DFT results

HSE06 (partly with r²SCAN force constants) + T-matrix and Boltzmann transport gives lanthanum substituting for gallium in ZB GaAs (neutral, La relaxed off-center, defect concentration 1 × 10²⁰ cm⁻³) (remark: the same calculation in r2SCAN missed its lab check; from a small supercell, whose images affect the defect strongly; rough, as an atom is too loosely held to be harmonic) a lattice thermal conductivity at 200 K of 21.5 W/(m K), a lattice thermal conductivity at 400 K of 14.4 W/(m K) and a lattice thermal conductivity at 600 K of 10.9 W/(m K).
transition-state theory on rev-vdW-DF2//r²SCAN+rVV10 gives the reaction HfCp(NMe2)3 → Hf(C5H5)(NMe2)2* + NMe2* (HfCp(NMe2)3 = (cyclopentadienyl)tris(dimethylamido)hafnium) at a full inhibitor layer of hexanethiol (bound by HexSH → C6H13S* + ½ H2; 6.1 per nm²), less one molecule per cell, on pristine W(110) (1.48 nm² surface unit cell, gas-phase pressure of 10 Pa) (remark: not checked against measurements; from a constrained structure, not a true saddle; the inhibitors move aside, over an unknown barrier; the reference layer relaxed to a lower form; with estimated vibrations) a log10 of the rate constant of the reaction from the adsorbed state in s⁻¹ (250 °C) of -79.4.
r²SCAN with HSE06 band edges + a polaron self-interaction correction gives hydrogen substituting for oxygen in ferroelectric NbLiO₃ (remark: this method missed its lab check on levels) a zero phonon line (hole capture at charge 0) of 4.19 eV, a relaxation energy (hole capture at charge 0) of 0.88 eV, a mean phonon energy (hole capture at charge 0) of 86 meV, a lower bound on the Huang Rhys factor (hole capture at charge 0) of 10.2, a classical barrier to nonradiative capture (hole capture at charge 0) of 3.10 eV and an emission width at 300 K (hole capture at charge 0) of 0.67 eV.
LAK on r²SCAN geometries gives an O atom (bonded to 1 In and 2 Ga; to 1 In, 2 Ga and 1 Zn without the defect; 3.81 Å from the defect) at interstitial H (charge -1; as a hydroxyl; nearest metals Ga at 2.4 Å, Ga at 2.4 Å, Zn at 2.5 Å, In at 3.1 Å and In at 3.2 Å) in amorphous phase of InGaZnO₄ (3 K/ps quench) (remark: such values missed their lab check; a learned potential made the glass; metals trap two of the electrons, and in HSE06 such forms are almost never as stable as charge +1; includes a lasting rearrangement of the glass; the sign means little, as η is near 1) a quadrupole coupling C_Q of ¹⁷O of 4.05 MHz.
scalar-relativistic CCSD(T) gives an isolated neutral Zr–Pb atom pair (pair energy minus the sum of the isolated-atom energies, lowest state found) (remark: not checked against measurements; lacks spin-orbit coupling, which matters here; less sure, as one determinant describes the pair poorly) an interaction energy (1.8 Å apart) of 11.40 eV and an interaction energy (2.6 Å apart) of -1.561 eV.
ωB97X-D3(BJ) gives gaseous SbCl3(NH3)⁺ (doublet, cation of: amminetrichloroantimony) a Hirshfeld charge on the Sb atom of 0.68 e, a Hirshfeld charge on each Cl atom of -0.04 e, a Hirshfeld charge on the ammine ligand of 0.44 e, a Hirshfeld spin population on the Sb atom of 0.34, a Hirshfeld spin population on each Cl atom of 0.23 and a Hirshfeld spin population on the ammine ligand of -0.01.
r2SCAN predicts that an O atom (bonded to 3 In and 1 Ga; 3.95 Å from the defect) at interstitial H (charge -1; as H on metal; nearest metals In at 1.8 Å, In at 1.9 Å, Ga at 2.8 Å, Ga at 3.2 Å and In at 3.5 Å) in amorphous indium gallium oxide with an atomic In:Ga ratio of 3:1 (remark: not checked against measurements; a learned potential made the glass; usually not the lowest form at this charge; without the cell's charged background, about 0.2 eV higher per unit of positive charge; with the core hole its sign may differ) has an initial-state O 1s binding-energy shift (relative to its element's mean in the defect-free film) of 0.31 eV and an initial-state O 1s binding-energy shift (relative to the same atom without the defect) of 0.05 eV.
harmonic transition-state theory on optB88-vdW//rev-vdW-DF2 gives the reaction Ni(CH2CHCH2)(Cp)* → Ni(cyclo[CCHCHCHCH])(CH2CHCH2)* + H* on Al/Ni-terminated NiAl(110) (remark: the same calculation in rev-vdW-DF2 missed its lab check on barriers) a log10 of the forward rate constant in s⁻¹ (200 °C) of 3.9, a log10 of the forward rate constant in s⁻¹ (300 °C) of 5.3, a log10 of the forward rate constant in s⁻¹ (400 °C) of 6.3, a log10 of the backward rate constant in s⁻¹ (300 °C, per site at unit coverages) of -0.5 and a log10 of the reaction probability per collision from the gas (300 °C) of -5.6.
HSE06 on r²SCAN geometries gives an O atom (neighbours Ga at 1.85 Å (which has 4 O), Zn at 1.93 Å (3 O), Zn at 2.07 Å (4 O), Zn at 2.14 Å (4 O); 2.88 Å from the defect) at interstitial H (charge 0; as H on metal; nearest metals Zn at 1.7 Å, Zn at 1.9 Å, Ga at 3.1 Å, Zn at 3.4 Å and Ga at 3.6 Å) in amorphous gallium zinc oxide with an atomic Ga:Zn ratio of 1:1 (remark: a learned potential made the glass; the structure isn't a minimum in HSE06; this form is never the stable one in HSE06) a net s spin on the atom (in its PAW sphere) of 0.002 electrons and a net p spin on the atom (in its PAW sphere) of 0.046 electrons.
r²SCAN on r²SCAN+rVV10 geometries predicts that a C atom (in C8H21HfN2; bonded to 2 H, N and C; C-N 1.45 Å, C-C 1.53 Å) of the adsorbed product of the step O-Hf(NEt2)3* → O-HfH(NEt2)2* + EtN=CHMe (earlier: Hf(NEt2)4 binds at O-H and loses NEt2 as HNEt2) on OH-terminated α-cristobalite SiO₂(101) bearing 4.9 single Si–OH groups per square nanometer (adsorption density 0.61 nm⁻²) (remark: the product may have lower forms) has a Bader charge of C (ground state) of 0.39 e, a Bader charge of C (with the core hole, counting its charge) of -0.73 e and an adsorbate's gain of Bader electrons with the core hole (which overstates the charge transfer) of 0.10.
ωB97M-V//PBE0-D3(BJ) gives the gas-phase reaction SeMe(CF3) → SeMe + CF3 a bond dissociation enthalpy at 298 K of 271.4 kJ/mol, a Gibbs energy of reaction at 298 K and 1 bar of 222 kJ/mol, a Gibbs energy of reaction at 500 K and 1 bar of 188 kJ/mol and a Gibbs energy of reaction at 700 K and 1 bar of 154 kJ/mol.
CCSD(T)//PBE0-D3(BJ) predicts that the gas-phase reaction CH2F2 → CHF2 + H (remark: not checked against measurements) has a reaction enthalpy at 298 K of 425.2 kJ/mol.
ωB97M-V//ωB97X-D3(BJ) gives gaseous Zr(OH)4 (name: tetrahydroxozirconium) (remark: not checked against measurements) a vertical ionization energy of 11.06 eV and an adiabatic ionization energy of 10.33 eV.
ωB97M-V//ωB97X-D3(BJ) gives the gas-phase dissociation Ru(cod)⁺ → Ru⁺ + cod (cod: 1,5-cyclooctadiene) (remark: not checked against measurements; far from the other functionals; an atom's spin-orbit lowering may be too small) a dissociation energy at 0 K of 3.70 eV.
r²SCAN-D4//ωB97X-D3(BJ) gives gaseous SiH3(SH) (name: (sulfanyl)silane) (remark: not checked against measurements) a vertical ionization energy of 9.78 eV and an adiabatic ionization energy of 9.56 eV.
r2SCAN gives O atom occupying an interstitial site at the asymmetric Σ23 (5 -14 3)/(-5 -13 6) interface between bcc Mo grains misoriented by 40.5° (rank 2 among 86 sites, lowest MLIP energy first, solute density 0.66 nm⁻²) (remark: not checked against measurements) a segregation energy from its most stable site in bulk Mo (negative if bound) of -2.63 eV.